DFT results

formation of Ir(CO)3* and AlCl* from IrCl(CO)3* and Al* on the Al/Ir-terminated IrAl (110) facet by r²SCAN+rVV10//rev-vdW-DF2 (remark: this method puts whole depositions too far uphill) → ΔE_rxn (species adsorbed separately) -1.69 eV
*MoOI3 → *MoI3 + *O over Mo(110) by optB88-vdW//rev-vdW-DF2 (remark: this method puts whole depositions too far uphill; a bond is so stretched that an adsorbate may be little more than its pieces) → ΔE_rxn (species adsorbed separately) -0.42 eV
Ru (0001), bare, reaction SiH2(NEt2)2 → SiH(NEt2)2* + H* (SiH2(NEt2)2 = bis(diethylamino)silane) at a full inhibitor layer of aniline (bound by aniline → C6H6N* + ½ H2; 1.9 per nm²), less one molecule per cell,, 1.57 nm² supercell by rev-vdW-DF2//r²SCAN+rVV10 (remark: not checked against measurements) → reaction energy to the adsorbed products, relative to the separated reactants -3.46 eV
the reaction BOCH(CH2N(CH3)2)(CH3)* → dmap* + B* on Cu(111), dmap: 1-dimethylamino-2-propoxide by rev-vdW-DF2 (remark: not checked against measurements) → ΔE_rxn (species adsorbed separately) 2.03 eV
chlorinated m-HfO2(-111) with 9.2 Cl/nm², ligand transfer Cl* + CH3COOH → CH3COO* + HCl, which hands CH3COO to a top Hf atom (originally bonded to 4 O and 3 Cl), 1.31 nm² surface cell by RPBE//r²SCAN+rVV10 (remark: not checked against measurements; a far lower form of the product probably exists; includes the strain of a crowded layer) → final-state energy before desorption, relative to the separated reactants 0.55 eV
the reaction RhCl(PF3)2* + BH2* → Rh(PF3)2* + BH2Cl* on Rh(111) by rev-vdW-DF2 (remark: this method puts whole depositions too far uphill) → ΔE_rxn (species adsorbed separately) 0.32 eV
*NH3 → *NH2 + *H on C54-TiSi2(111) (Si-terminated) by rev-vdW-DF2 (remark: not checked against measurements) → ΔE_rxn (species adsorbed separately) -0.34 eV
the reaction CH2CC* → CHCC* + H* on Co/Si-terminated CoSi(100) by rev-vdW-DF2 (remark: not checked against measurements) → ΔE_rxn (species adsorbed separately) 0.18 eV
the reaction acac* + H2O* → Hacac* + OH* on Co(0001), Hacac: acetylacetone (enol), acac: acetylacetonate by RPBE//rev-vdW-DF2 (remark: not checked against measurements) → ΔE_rxn (species adsorbed separately) 0.20 eV
elementary step *PO → *O + *P on the Ni/Si-terminated (111) surface of NiSi by r²SCAN+rVV10//rev-vdW-DF2 (remark: not checked against measurements) → ΔE_rxn (species adsorbed separately) -0.86 eV
Ge(110):H, reaction H* + H* → H2(g) (recombinative desorption) at two bonded surface atoms (Ge-H and Ge-H), 1.36 nm² surface cell by HSE06-D3(BJ)//r²SCAN+rVV10 (remark: not checked against measurements) → reaction energy to the separated products 1.42 eV, ΔE_rxn (adsorbed products, before desorption) 1.33 eV, desorption energy E_des (gaseous product) 0.09 eV
otherwise bare Si(001)-2×1 surface with rebonded SB-type steps, reaction Cl* + H* → HCl(g) (recombinative desorption) at the two atoms of the upper terrace's last dimer (Si-Cl and Si-H), 4.73 nm² surface cell by r²SCAN+rVV10 (remark: not checked against measurements; a structure isn't fully relaxed; the steps were kept buckled, though a level form with spins is lower in some methods) → ΔE_rxn (adsorbed products, before desorption) 2.72 eV
CH3CH(CH2)CH3(ads) → CH3C(CH2)CH3(ads) + H(ads) on Al-terminated Al3Ta(110) by optB88-vdW//rev-vdW-DF2 (remark: not checked against measurements) → ΔE_rxn (species adsorbed separately) 0.73 eV
the reaction Ni(CH3N(CH3)CH2CHN(CH3)CH3)Cl2* → NiCl2* + CH3N(CH3)CH2CHN(CH3)CH3* on Si-terminated NiSi2(111) by optB88-vdW//rev-vdW-DF2 (remark: this method puts whole depositions too far uphill) → ΔE_rxn (species adsorbed separately) -1.44 eV
dehydrated a-SiO2 (1.4 free OH nm⁻², strained and exposed Si), reaction MoOCl4 → MoOCl2* + Cl* + Cl* (in which further bonds part too, opening one of the surface's Si-O bonds), 1.45 nm² supercell by ωB97M-V//r²SCAN+rVV10 (remark: not checked against measurements; one patch of a glass that a learned potential made; other bonds change too; the slab has a lower form) → reaction energy to the adsorbed products, relative to the separated reactants -3.76 eV
the reaction Ni(dmap)2* → Ni(CH3N(CH2)CH2CH(CH3)O)(dmap)* + H* on Ni(111), dmap: 1-dimethylamino-2-propoxide by r²SCAN+rVV10//rev-vdW-DF2 (remark: this method puts whole depositions too far uphill; its magnetic state may differ from rev-vdW-DF2's) → ΔE_rxn (species adsorbed separately) -0.42 eV
reaction Ti(C2H4)CpCl2* → TiCpCl2* + C2H4* on Al-terminated γ-TiAl(110) by RPBE//rev-vdW-DF2 (remark: this method puts whole depositions too far uphill; may include the slab's own magnetism) → ΔE_rxn (species adsorbed separately) -0.44 eV
IrF2(a) + H(a) → IrF(a) + HF(a) step at the silicon-terminated (011) plane of IrSi (indexed with b < a < c) by r²SCAN+rVV10//rev-vdW-DF2 (remark: this method puts whole depositions too far uphill) → ΔE_rxn (species adsorbed separately) -0.03 eV
elementary step hfac* → CF3C(O)CC(CF3)O* + H* over Ir(211), hfac: hexafluoroacetylacetonate by rev-vdW-DF2 (remark: not checked against measurements) → ΔE_rxn (species adsorbed separately) -0.26 eV
the reaction SiF3CH3* → CH3* + SiF3* on Si-terminated hexagonal MoSi2(10-11) by RPBE//rev-vdW-DF2 (remark: not checked against measurements) → ΔE_rxn (species adsorbed separately) 0.13 eV
ligand dissociation step CpAl(CH3CH(CH2)CH3) → Al(CH3CH(CH2)CH3) + Cp on Al3Sc(111) (Al/Sc-terminated, all species adsorbed) by RPBE//rev-vdW-DF2 (remark: this method puts whole depositions too far uphill) → ΔE_rxn (species adsorbed separately) -0.95 eV
reaction Ti(N(CH3)2)2Cl* + AlH(CH3)2Cl* → TiH(N(CH3)2)2Cl* + Al(CH3)2Cl* on Al-terminated Al3Ti(110) by RPBE//rev-vdW-DF2 (remark: this method puts whole depositions too far uphill; an adsorbate has partly split) → ΔE_rxn (species adsorbed separately) -0.06 eV
H loss from SiH3OC(CH3)(CHC(CH3)(O))* to give SiH2OC(CH3)(CHC(CH3)(O))* + H* on RhSi(011) (MnP-type, Si-terminated, axis convention b < a < c) by RPBE//rev-vdW-DF2 (remark: not checked against measurements; a lower, chelated state may have been missed) → ΔE_rxn (species adsorbed separately) -1.45 eV
the reaction MoCp2(NH)* + H* → MoCp(NH)* + CpH* on Mo/N-terminated β-Mo2N(001) by rev-vdW-DF2 (remark: this method puts whole depositions too far uphill; the program warned about an electronic state) → ΔE_rxn (species adsorbed separately) -1.03 eV